| Formula | Case | Functional | Remark | Result |
|---|---|---|---|---|
| amorphous InGaZnO4 cooled from the melt at 270 K/ps | O atom (bonded to 2 In, 1 Ga and 1 Zn; to 2 In and 1 Ga without the defect; 2.05 Å from the defect) at an O vacancy holding one H (charge -1; as H on metal; the missing O was bonded to 1 In, 1 Ga and 1 Zn; nearest metals Zn at 1.5 Å, Ga at 2.0 Å, In at 2.8 Å, In at 3.2 Å and Ga at 3.3 Å) | r2SCAN | such values missed their lab check; a learned potential made the glass; it may ionize in a larger cell; metals trap two of the electrons, and in HSE06 such forms are almost never as stable as charge +1 | ¹⁷O quadrupole coupling C_Q (eQV_zz/h) 3.12 MHz; EFG asymmetry parameter η 0.57 |
| amorphous In-Ga-Zn oxide (In:Ga:Zn = 1:3:6) | O atom (bonded to 1 In, 1 Ga and 1 Zn; 3.62 Å from the defect) at an O vacancy holding one H (charge +1; as H on metal; the missing O was bonded to 1 Ga and 2 Zn; nearest metals Ga at 1.8 Å, Zn at 1.9 Å, Zn at 2.3 Å, Zn at 2.6 Å and Ga at 3.3 Å) | HSE06 on r²SCAN geometries | such values missed their lab check; a learned potential made the glass | ¹⁷O quadrupole coupling C_Q (eQV_zz/h) 5.31 MHz |
| amorphous In-Ga-Zn oxide (In:Ga:Zn = 3:1:2) | O atom (bonded to 2 In and 1 Ga; 3.86 Å from the defect) at interstitial H (charge +1; as a hydroxyl; nearest metals Zn at 2.5 Å, In at 2.5 Å, Zn at 2.7 Å, In at 2.8 Å and Ga at 3.5 Å) | r2SCAN | such values missed their lab check; a learned potential made the glass; includes a lasting rearrangement of the glass | ¹⁷O quadrupole coupling C_Q (eQV_zz/h) 4.62 MHz; EFG asymmetry parameter η 0.87 |
| a-In–Ga–Zn–O with cation ratio In:Ga:Zn = 2:1:3 | O atom (bonded to 2 In, 1 Ga and 1 Zn; 2.84 Å from the defect) at an O vacancy holding two H (charge 0; as two H on metals; the missing O was bonded to 1 In and 2 Zn; nearest metals Zn at 2.2 Å, In at 2.2 Å, Zn at 2.4 Å, In at 2.9 Å and Zn at 3.2 Å) | HSE06 on r²SCAN geometries | such values missed their lab check; a learned potential made the glass | ¹⁷O quadrupole coupling C_Q (eQV_zz/h) -2.73 MHz |